First-principles data

* tetragonal Pb$_{4}$CdS$_{5}$ (I4), (110) facet, 19.4 Å thick film: r²SCAN+rVV10+SOC (remark: doubtful: it includes the strain energy of another functional's geometry) surface energy γ 0.39 J/m2